Calculations on 72.6HfO2–27.4Sc2O3 glass (mol%) with r2SCAN meta-GGA (remark: a learned potential made the glass) yield an ε(0) of 20.1.
With r2SCAN with HSE06's shift, we obtain for B0.54Si0.46O1.153N0.384 glass (remark: a learned potential made the glass) a calculated optical band gap Eg from the Tauc plot of 5.63 eV and a refractive index (633 nm) of 1.583.
With r2SCAN+rVV10, we obtain for 81.1SiO2–10.8ZrO2–4.9Al2O3–3.2B2O3 glass (mol%) (remark: a learned potential made the glass) a mass density ρm of 2.453 g/cm3, a modulus of elasticity in tension of 60.5 GPa, a mean cation coordination number of 4.05, a mean bond length of 1.669 angstrom and a formation energy per atom of -3.00 eV atom⁻¹.
With r2SCAN+rVV10, we obtain for 60Al2O3–21.8B2O3–18.2SiO2 glass (mol%) (remark: a learned potential made the glass) a mass density ρm of 2.838 g/cm3, a modulus of elasticity in tension of 118 GPa, a mean cation coordination number of 4.23, a mean bond length of 1.720 angstrom and a formation energy per atom of -3.01 eV atom⁻¹.
Calculations on Sb12Te58Se30 glass with r2SCAN meta-GGA (remark: a learned potential made the glass) yield an ε(0) of 38.5.
Calculations on glassy Fe60B25Nb15 with r2SCAN meta-GGA (remark: a learned potential made the glass) yield a mass density ρm of 7.488 g/cm3, an average coordination number Z of 12.1, a mean bond length of 2.512 angstrom and a formation energy per atom of -0.0306 eV atom⁻¹.
With r2SCAN meta-GGA, we obtain for 51.4HfO2–21.5La2O3–17.4Al2O3–9.7ZrO2 glass (mol%) (remark: a learned potential made the glass) an ε(0) of 17.9.
Calculations on 89.5SiO2–10.5Na2O glass (mol%) with r2SCAN with HSE06's shift (remark: a learned potential made the glass) yield a calculated optical band gap Eg from the Tauc plot of 6.71 eV and a refractive index (633 nm) of 1.468.
With r2SCAN+rVV10, we obtain for Y0.83Sr0.17O0.593N0.548 glass (remark: a learned potential made the glass) a mass density ρm of 4.839 g/cm3, a modulus of elasticity in tension of 84.2 GPa, a mean cation coordination number of 5.16, a mean bond length of 2.349 angstrom and a formation energy per atom of -2.53 eV atom⁻¹.
With r2SCAN with HSE06's shift, we obtain for Hf0.89Al0.11O1.748N0.132 glass (remark: a learned potential made the glass) a calculated optical band gap Eg from the Tauc plot of 4.58 eV and a refractive index (633 nm) of 2.122.
Calculations on amorphous Hf62Si19Y13La6 oxide with r2SCAN with HSE06's shift (remark: a learned potential made the glass) yield a calculated optical band gap Eg from the Tauc plot of 5.60 eV and a refractive index (633 nm) of 1.970.
With r2SCAN meta-GGA, we obtain for 49SnO2–37ZnO–14WO3 glass (mol%) (remark: a learned potential made the glass) an ε(0) of 14.6.
With r2SCAN+rVV10, we obtain for Ge27Se56Te17 glass (remark: a learned potential made the glass) a mass density ρm of 4.417 g/cm3, a modulus of elasticity in tension of 15.5 GPa, an average coordination number Z of 2.55, a mean bond length of 2.439 angstrom and a formation energy per atom of -0.130 eV atom⁻¹.
With r2SCAN meta-GGA, we obtain for Sb31Ge18Se51 glass (remark: a learned potential made the glass) an ε(0) of 21.5.
Calculations on 78.8SnO2–13.3In2O3–7.9Al2O3 glass (mol%) with r2SCAN meta-GGA (remark: a learned potential made the glass) yield an ε(0) of 14.2.
Calculations on amorphous Si75Zr17B8 oxide with r2SCAN with HSE06's shift (remark: a learned potential made the glass) yield a calculated optical band gap Eg from the Tauc plot of 6.04 eV and a refractive index (633 nm) of 1.560.
Calculations on 58.6SiO2–26.4TiO2–12.1Al2O3–2.9B2O3 glass (mol%) with r2SCAN with HSE06's shift (remark: a learned potential made the glass) yield a calculated optical band gap Eg from the Tauc plot of 4.69 eV and a refractive index (633 nm) of 1.643.
Calculations on glassy Co67Fe19P14 with r2SCAN meta-GGA (remark: a learned potential made the glass) yield a mass density ρm of 8.100 g/cm3, an average coordination number Z of 12.3, a mean bond length of 2.506 angstrom and a formation energy per atom of -0.0581 eV atom⁻¹.
Calculations on 64.6HfO2–22Ta2O5–13.4TiO2 glass (mol%) with r2SCAN+rVV10 (remark: a learned potential made the glass) yield a mass density ρm of 8.332 g/cm3, a modulus of elasticity in tension of 127 GPa, a mean cation coordination number of 6.16, a mean bond length of 2.049 angstrom and a formation energy per atom of -3.42 eV atom⁻¹.
With r2SCAN meta-GGA, we obtain for Ge37Sb14Te39Se10 glass (remark: a learned potential made the glass) an ε(0) of 31.1.
Calculations on amorphous Sr50Si30Al20 oxide with r2SCAN meta-GGA (remark: a learned potential made the glass) yield a formation energy per atom of -3.181 eV atom⁻¹.
With r2SCAN+rVV10, we obtain for B45N38H17 glass (ρ = 2.415 g/cm³) (remark: a learned potential made the glass) a modulus of elasticity in tension of 269 GPa, an average coordination number Z of 3.47, a mean bond length of 1.520 angstrom, a formation energy per atom of -0.685 eV atom⁻¹ and a P of 4.9 GPa.
With r2SCAN with HSE06's shift, we obtain for Si0.9Mg0.1O1.267N0.422 glass (remark: a learned potential made the glass) a calculated optical band gap Eg from the Tauc plot of 5.54 eV and a refractive index (633 nm) of 1.617.
With r2SCAN meta-GGA, we obtain for amorphous Ge27Sn13Se40S20 (remark: a learned potential made the glass) an ε(0) of 16.7.
With a learned potential, we obtain for Ge20Ga13Se56.3S10.7 glass a ρ_mass of 4.051 g/cm3, an atomic number density of 34.13 atoms/nm³ and a MCN of 2.743.
Calculations on amorphous Sn50In37Ga13 oxide with r2SCAN with HSE06's shift (remark: a learned potential made the glass) yield a refractive index (633 nm) of 2.076.
With r2SCAN meta-GGA, we obtain for glassy Co60Fe21Nb12Ta7 (remark: a learned potential made the glass) a mass density ρm of 9.466 g/cm3, an average coordination number Z of 12.6, a mean bond length of 2.606 angstrom and a formation energy per atom of 0.0684 eV atom⁻¹.
Calculations on Sb5S84Se11 glass with r2SCAN+rVV10 (remark: a learned potential made the glass) yield a mass density ρm of 2.455 g/cm3, a modulus of elasticity in tension of 8.32 GPa, an average coordination number Z of 2.07, a mean bond length of 2.158 angstrom and a formation energy per atom of 0.0706 eV atom⁻¹.
With r2SCAN meta-GGA, we obtain for amorphous Hf63Y23Al14 oxynitride with 41% N (remark: a learned potential made the glass) an ε(0) of 21.9.
With r2SCAN with HSE06's shift, we obtain for 36.1Bi2O3–51.7WO3–12.2TiO2 glass (mol%) (remark: a learned potential made the glass) a calculated optical band gap Eg from the Tauc plot of 3.57 eV and a refractive index (633 nm) of 2.186.
Calculations on Ge27As20Te53 glass with r2SCAN with HSE06's shift (remark: a learned potential made the glass; this method failed a lab check: Tauc gap, between like materials) yield a calculated optical band gap Eg from the Tauc plot of 0.523 eV.
With r2SCAN meta-GGA, we obtain for amorphous Si36H26N22C16 at 2.189 g/cm³ (remark: a learned potential made the glass) an ε(0) of 6.49.